Simulation summary

According to r2SCAN+rVV10, C6H15Cl3N3Sc (space group P2_1/m, #11) has a C44 of 7.1 GPa, a C55 of 3.9 GPa, a C66 of 2.3 GPa, a C15 of -4.1 GPa, a C25 of -0.2 GPa and a C35 of 2.5 GPa.

At the r²SCAN level, BaCa5Mg6 (space group Cmmm, #65) shows a C44 of 22.8 GPa, a C55 of 23.1 GPa and a C66 of 4.9 GPa.

According to r2SCAN+U, α-NaMnO2 (space group C2/m) has a C11 of 149 GPa, a C12 of 64.8 GPa, a C13 of 45.9 GPa, a C22 of 348 GPa, a C23 of 57.3 GPa and a C33 of 192 GPa.

At the r²SCAN level, La3Pd2In9 (space group Immm) shows a C11 of 124 GPa, a C12 of 54.2 GPa, a C13 of 42.3 GPa, a C22 of 77.2 GPa, a C23 of 44.1 GPa and a C33 of 119 GPa.